Computed values

When a two-dimensional structure of 1T-hafnium diselenide (space group P-3m1) (1 layer) is calculated with LDA, the electron affinity (EA) is 5.24 eV.

We ran GGA-PBEsol on the (110) YSc4N5 surface (space group I4/m) (20.4 Å film) and found that its electron affinity (EA) is 3.79 eV.

When the (11-20) Ga2NAs surface (space group R3m) (7.2 Å film) is calculated with GGA-PBEsol, the electron affinity (EA) is 3.95 eV.

We ran RPBE+U on the (10-10) Zn3SSe2 surface (space group P63mc) (10.3 Å film) and found that its electron affinity (EA) is 3.67 eV.

We ran r²SCAN on the (11-20) surface of InGa3P4 (space group P3m1) (9.9 Å film) and found that its electron affinity (EA) is 3.82 eV.

We ran HSE03 on a substitutional cadmium impurity at the gallium site (site 1 of 4) in a sheet of In2Ga4SeS5 (1 in 12) (remark: doubtful) and found that its electron affinity (EA) is 5.65 eV.

When a sheet of W2MoTeS3Se2 is calculated with HSE06@PBE (remark: doubtful), the electron affinity (EA) is 3.19 eV.

We ran r²SCAN on the (010) surface of Sc4AlInN6 (space group C2/m) (14.0 Å film) and found that its electron affinity (EA) is 2.56 eV.

We ran PBEsol+D3(BJ) on the (11-20) surface of BaHgO2 (space group R-3m) (4.2 Å film) and found that its electron affinity (EA) is 0.96 eV.

We ran HSE06@PBE on the (010) surface of PbHfS3 (space group Pnma) (5.7 Å film) and found that its electron affinity (EA) is 3.66 eV.

We ran LDA on the (100) orthorhombic zinc germanium nitride surface (space group Pna21) (5.4 Å film) and found that its electron affinity (EA) is 4.37 eV.

We ran GGA-PBE on the (11-20) surface of In2PSb (space group P3m1) (6.7 Å film) and found that its electron affinity (EA) is 4.27 eV.